Calculated properties

[AM05] Ga4AlInN2As4 (space group P1) (remark: doubtful: it includes the strain energy of another functional's geometry): alloy formation enthalpy from the Cm parent compounds Ga2AlNAs2 and Ga2InNAs2 = 5.332 meV/atom